Na2LiRh3O6 (space group C2/m), (010) surface, 14.1 Å film by DFT-r2SCAN -> calculated bandgap 0.2 eV
YScN2 (space group P3m1) by SevenNet-0 (machine-learned potential) -> stiffness matrix element C44 103.4 GPa